Computed values

Within DFT-PBE, the (10-10) surface of In5GaP6 [P31m] (6.2 Å film) is found to have a mean nearest-neighbour (NN) spacing of 2.496 Å, a z_max − z_min of the slab's atomic positions of 4.651 Å and a minimum interatomic distance of 2.423 Å.
the ordered Ta0.5Nb0.5N (10-10) surface [P-3m1, trigonal] (7.5 Å thick) was studied in DFT-PBEsol, where its mean nearest-neighbour (NN) spacing equals 2.140 Å, its z_max − z_min of the slab's atomic positions equals 6.247 Å and its minimum interatomic distance equals 2.073 Å.